## clean GaSb(110), reaction N (adatom) + Sb (top layer) → N (top layer) + Sb (adatom) (incorporation of an adatom), 1.58 nm² cell
rev-vdW-DF2//r²SCAN+rVV10 results
remark: not checked against measurements; includes a rearrangement of the surface
ΔE of incorporation (negative = energetically favorable): -0.75 eV